- K2ReH9 in P-62m: HSE06, corrected for spin-orbit coupling calculated band gap 6.32 eV
- fcc Ni: PBE+D3 net magnetic moment 0.64 μB per atom [measured: saturation moment per atom 0.616 μB (near 0 K)]